Simulation summary

LDA on r²SCAN+rVV10 geometries gives La-for-Hf substitution at the (010)-plane 180° ferroelectric domain wall in o-phase (Pca2_1) Hf₀.₅Zr₀.₅O₂ (polar layers in register with the tetragonal pattern kept, cation planes alternating along c, -1% biaxial strain normal to the polar axis, -1 charge state, defect at non-polar parent-cell coordinates (0, 0, 0), one defect per 53 Å² wall area, wall motion without O leaving its cation tetrahedron) (remark: not checked against measurements; may be far too low, as this method favours a form midway through the step) an activation energy for motion of an equal area of pristine domain wall of 0.025 eV. r²SCAN on r²SCAN+rVV10 geometries predicts that tin substituting for zinc at the 180-degree domain wall on (213̄0) in wurtzite ZnO (IDB* structure, kink-kink separation 2.5 cells, kink-mediated wall motion using the existing kinks, defect charge state q = +2, areal density 1/(89 Å²) on the wall) (remark: not checked against measurements) has an activation energy for motion of an equal area of pristine domain wall of 0.486 eV. r²SCAN+rVV10 predicts that the Ta_Hf + N_O defect complex at the 180° domain wall on (100) in orthorhombic Pca2₁ HfO₂ (tetragonal-reversed, polar-in-register wall, charge 0, positions (0, 0, 0) and (0.25, -0.25, 0.25) of the non-polar parent unit cell, 3-fold coordinated O, one defect every 51 Å² of wall, wall advancing by O crossing the cation plane) (remark: not checked against measurements) has an activation energy for motion of an equal area of pristine domain wall of 0.097 eV. r²SCAN on r²SCAN+rVV10 geometries predicts that Sc in place of Zr at the 180° domain wall on (010) in polar orthorhombic (Pca21) ZrO2 (with the tetragonal pattern reversed and the polar layers in register, which is locally Pbca, charge -1, defect at (0, 0, 0) of the non-polar parent's cell, one defect per 54 Å² of wall, wall moving with oxygen crossing the cation plane) (remark: not checked against measurements) has an activation energy for motion of an equal area of pristine domain wall of 0.688 eV. PBEsol on r²SCAN+rVV10 geometries predicts that cerium substituting for zinc at the 180-degree domain wall on (213̄0) in wurtzite ZnO (IDB* structure, kink-kink separation 2.5 cells, kink-mediated wall motion using the existing kinks, defect charge state q = +2, areal density 1/(89 Å²) on the wall) (remark: not checked against measurements) has an activation energy for motion of an equal area of pristine domain wall of 0.482 eV. r²SCAN on r²SCAN+rVV10 geometries predicts that Si-for-Hf substitution at the (010)-plane 180° ferroelectric domain wall in o-phase (Pca2_1) Hf₀.₅Zr₀.₅O₂ (polar layers in register with the tetragonal pattern kept, cation planes alternating along c, -1% biaxial strain normal to the polar axis, 0 charge state, defect at non-polar parent-cell coordinates (0, 0, 0), one defect per 53 Å² wall area, wall motion without O leaving its cation tetrahedron) (remark: not checked against measurements) has an activation energy for motion of an equal area of pristine domain wall of 0.116 eV. r²SCAN+rVV10 gives B in place of Zn at the 180° domain wall on (21-30) in wurtzite ZnO (an IDB* with a kink every 2½ cells, whose step moves those kinks, charge +1, one defect per 89 Å² of wall) (remark: not checked against measurements) an activation energy for motion of an equal area of pristine domain wall of 0.491 eV. HSE06 on r²SCAN+rVV10 geometries gives Gd-for-Hf substitution at the (110)-plane 180° ferroelectric domain wall in o-phase (Pca2_1) HfO₂ (tetragonal sense reversed at the wall, polar layers in step, q = -1, defect at (0, 0, 0) of the non-polar parent cell, 73 Å²/defect of wall, moving wall with O passing the cation plane) (remark: not checked against measurements; depends on the cell's width) an activation energy for motion of an equal area of pristine domain wall of 0.308 eV.